Calculated properties

Formula & Space group & Theory & Average volume per atom [Å^3/atom] \\
\hline
orthorhombic CoNa2O3 & No. 63 & r2SCAN & 15.7 \\
triclinic NiSO4·4H2O & No. 1 & r2SCAN+rVV10 & 7.8 \\
monoclinic ThClF3 & No. 12 & HSE06 & 20.2 \\
monoclinic SrSiB2O6 & No. 9 & PBE & 10.9 \\